Calculated properties

At the PBEsol level, ScNbO4 [C2/m] (+2.4% biaxial strain in the (001) plane, other dimensions held) shows a strain energy of 18.46 meV/atom and a ⟨σ∥⟩ (tension positive) of 8.468 GPa.
According to r2SCAN, N2SeTh2 [P-3m1, No. 164] (-1% [1-100] uniaxial strain) has a strain energy of 0.940 meV/atom and a longitudinal stress in uniaxial tension (+) or compression (−) of -1.476 GPa.
At the r2SCAN level, K2GeBr4 [C2/m] (-0.5% biaxial strain in the (001) plane) shows a strain energy of 0.161 meV/atom and a ⟨σ∥⟩ (tension positive) of -0.160 GPa.
At the PET-OMAD-S+D3(BJ) (machine-learned potential) level, β-TaNO [P21/c] (-0.8% biaxial strain in the (010) plane) shows a strain energy of 2.129 meV/atom and a ⟨σ∥⟩ (tension positive) of -3.801 GPa.
At the r2SCAN level, In5NP3As [Imm2] (-2% uniaxial strain along [100]) shows a strain energy of 2.961 meV/atom and a longitudinal stress in uniaxial tension (+) or compression (−) of -2.001 GPa.
According to PBEsol, CdPbSe4Sn2 [C2/m, No. 12] (+3% biaxial strain in (010), no Poisson relaxation) has a strain energy of 16.90 meV/atom and a ⟨σ∥⟩ (tension positive) of 3.201 GPa.
At the r²SCAN+D3(BJ) level, HfK2O6Te [Fm-3m, No. 225] (+2.4% [001] uniaxial strain) shows a strain energy of 7.906 meV/atom and a longitudinal stress in uniaxial tension (+) or compression (−) of 7.972 GPa.
According to MACE-MPA-0 (machine-learned potential), CN2Si [Pmn2_1, No. 31] (under biaxial strain of +3% in the (001) plane) has a strain energy of 20.83 meV/atom and a ⟨σ∥⟩ (tension positive) of 11.62 GPa.
According to LDA, GeSb2Sc2Te7 [P-3m1, No. 164] (+2% biaxial strain in (0001), no Poisson relaxation) has a strain energy of 6.624 meV/atom and a ⟨σ∥⟩ (tension positive) of 1.821 GPa.
According to r2SCAN, AsBiLu2O8 [C2, No. 5] (under biaxial strain of -1.2% in the (001) plane) has a strain energy of 2.861 meV/atom and a ⟨σ∥⟩ (tension positive) of -3.204 GPa.
According to r2SCAN, Cs2Cd2SPo2 [C2/m] (+3% uniaxial strain along [001], other dimensions held) has a strain energy of 2.404 meV/atom and a longitudinal stress in uniaxial tension (+) or compression (−) of 0.615 GPa.
At the rigid-ion Morse (force field) level, BaCu2O2 [I41/amd] (+4.5% shear strain between [100] and [001]) shows a strain energy of 1.531 meV/atom and a shearing stress (τ) of 0.682 GPa.
According to optB88-vdW, LuScAs2O8 [I-4m2] (+1.5% shear strain between [001] and [100]) has a strain energy of 0.642 meV/atom and a shearing stress (τ) of 1.090 GPa.
According to vdW-DF-C09, perovskite potassium metatantalate (-1.2% [001] uniaxial strain) has a strain energy of 2.689 meV/atom and a longitudinal stress in uniaxial tension (+) or compression (−) of -5.785 GPa.
At the r²SCAN+D3(BJ)-ATM level, wurtz-stannite Cu2MgSe4Si (+2.4% [010] uniaxial strain, lateral dimensions fixed) shows a strain energy of 3.788 meV/atom and a longitudinal stress in uniaxial tension (+) or compression (−) of 2.298 GPa.
At the r²SCAN+D4 level, AgAlS4Si [I-4, No. 82] (under biaxial strain of +1% in the (001) plane) shows a strain energy of 0.494 meV/atom and a ⟨σ∥⟩ (tension positive) of 0.364 GPa.